Simulation summary

AlBN2 in P-62m, no. 189; DFT (r2SCAN) (remark: doubtful: it includes the strain energy of another functional's geometry); E_f: -1.02 eV atom⁻¹